First-principles data

| compound | symmetry | theory | intrinsic resistivity at 300 K [μΩ·cm] |
|---|---|---|---|
| ZrAuZn | No. 194 | PBEsol | 23.2 |